{"formula": "As₂Fe₂O₇", "sg": "C2/m", "xc": "TASK", "net magnetization [μ_B/atom]": 0.73}
{"formula": "Ba₃O₉Sn₂Zr", "sg": "P3̄m1", "xc": "r2SCAN", "remark": "doubtful", "hole effective mass mh* harmonically averaged over directions [m0]": 1.168}
{"formula": "CaGaLa₂", "sg": "P4mm", "xc": "PBEsol", "N(E) within ~0.2 eV of EF [states/eV per atom]": 1.069, "⟨vF⟩ [10⁵ m/s]": 2.864, "G_Hill [GPa]": 17.76, "VRH Young's modulus [GPa]": 44.32, "second-order elastic constant C11 [GPa]": 58.35, "second-order elastic constant C12 [GPa]": 13.29}
{"formula": "Zn3S2Se", "sg": "P3m1", "case": "+1.5% biaxial strain in the (0001) plane", "xc": "r2SCAN", "computed band-gap energy [eV]": 2.15}